Calculated properties

Crystal, Space group, Method, Position of the strongest infrared absorption band [cm⁻¹], Intensity of the strongest infrared line [km/mol], Total integrated IR intensity [km/mol], Highest longitudinal-optic (LO) polar mode frequency [cm⁻¹]
monoclinic cesium protactinium fluoride (Cs₂PaF₇), C2/c, DFT-r2SCAN, 410, 698, 2689, 539
rhombohedral CsSbF₆, R-3, DFT-r2SCAN, 633, 546, 1242, 674
orthorhombic barium thorium selenide (Ba₃ThSe₇), Imm2, r2SCAN+rVV10 and r2SCAN, 150, 348, 1930, 275
orthorhombic strontium copper scandium selenide (SrCuScSe₃), Cmcm, DFT-r2SCAN, 155, 700, 2071, 270
Mg3IrO6, R-3, r2SCAN and HSE06, 619, 2881, 9882, 786
rhombohedral calcium zirconium tin oxide (Ca₂ZrSnO₆), R3, DFT-r2SCAN, 343, 3143, 9628, 760
monoclinic zinc iron tin fluoride (ZnFeSnF₆), C2, r2SCAN+U and HSE06, 274, 507, 2821, 499
Rb3NaBe2F8, P-3m1, DFT-r2SCAN, 762, 1760, 3604, 952
orthorhombic barium samarium indium selenide (Ba₂SmInSe₅), Cmc2₁, r2SCAN+rVV10 and r2SCAN, 143, 275, 1873, 248
monoclinic K₃Ho(PO₄)₂, P2₁/m, DFT-r2SCAN, 1010, 1877, 8108, 1133
triclinic strontium nickel iridium oxide (Sr₂NiIrO₆), P1, r2SCAN+U and PBEsol+U, 612, 1785, 9654, 758
monoclinic strontium bismuth oxide (SrBi₂O₄), C2/m, r2SCAN+rVV10 and r2SCAN, 215, 1644, 5554, 688